1. SiC [F-43m], interstitial C at the Si core of the 90° Shockley partial, Burgers vector 1/6⟨112⟩, line along ⟨110⟩, glide plane (111), core structure: glide set, with the double-period reconstruction, one defect per 12.3 Å of line: r2SCAN meta-GGA (remark: this method missed its lab check in Si) binding energy to the dislocation (positive if they attract, charge +1) 3.89 eV, binding energy to the dislocation (positive if they attract, charge +2) 3.67 eV, binding energy to the dislocation (positive if they attract, charge 0) 4.10 eV